DFT results

Compound  System  Method  Remark  ΔBE (Si 2p, same atom, with defect minus without) [eV]
SiO2 on (001) silicon (model 2)  Si atom (bonded to 1 O at 1.66 Å and 3 Si at 2.34 to 2.46 Å; 2.9 Å from the defect's centre; 2.0 Å into the Si from the interface) at interstitial H (charge 0; spin moment 1 μB; 0.1 Å into the Si from the interface) in a stack  HSE06 ΔSCF  atoms' shifts narrowly missed their lab check; one small model of the interface; the mean of any spin-split line; the frozen core made Si's shifts 12% too large in test molecules  -0.02